DFT results

Within r2SCAN, ullmannite-type IrSbSe [P2_13] is found to have a crystal density of 10.80 g cm⁻³, a ΔE vs. competing phases of -120 meV atom⁻¹ and an atomization energy per atom of 4.61 eV per atom. Measurements on IrSbSe (P213) find a density of 11.04 g/cm³ (pyrite type, 298 K, ordered, X-ray density).

SnCaGeO5 [C2/c] was studied in r2SCAN, where its crystal density equals 5.03 g cm⁻³, its ΔE vs. competing phases equals -16 meV atom⁻¹ and its atomization energy per atom equals 5.23 eV per atom.

Within r2SCAN, the Sr-Ag-Ga compound Sr3Ag4Ga4 [Immm] is found to have a crystal density of 6.26 g cm⁻³, a ΔE vs. competing phases of 124 meV atom⁻¹, an atomization energy per atom of 2.86 eV per atom and a density of states at the Fermi energy of 0.74 per eV per atom.

Ce2Ni3ZnSi4 [P-4m2] was studied in r2SCAN, where its crystal density equals 6.69 g cm⁻³, its ΔE vs. competing phases equals -2 meV atom⁻¹, its atomization energy per atom equals 4.97 eV per atom and its density of states at the Fermi energy equals 0.68 per eV per atom.

zircon-type lutetium orthovanadate [I4_1/amd] was studied in r2SCAN, where its crystal density equals 6.30 g cm⁻³, its ΔE vs. competing phases equals -196 meV atom⁻¹ and its atomization energy per atom equals 6.64 eV per atom. Measurements on it find a density of 6.266 g/cm³ (zircon-type, single crystal, 296 K, X-ray density, single-crystal X-ray diffraction).

Within r2SCAN, the Ca-Ni-Sn compound CaNiSn [P2_1/c] is found to have a crystal density of 5.37 g cm⁻³, a ΔE vs. competing phases of 18 meV atom⁻¹, an atomization energy per atom of 3.82 eV per atom and a density of states at the Fermi energy of 0.32 per eV per atom.

hafnium triselenide [P2_1/m] was studied in r2SCAN+rVV10, where its crystal density equals 7.30 g cm⁻³, its ΔE vs. competing phases equals -14 meV atom⁻¹ and its atomization energy per atom equals 4.87 eV per atom.

Within r2SCAN, Pt8In2As [P4/mmm] is found to have a crystal density of 17.24 g cm⁻³, a ΔE vs. competing phases of -2 meV atom⁻¹, an atomization energy per atom of 5.24 eV per atom and a density of states at the Fermi energy of 0.49 per eV per atom.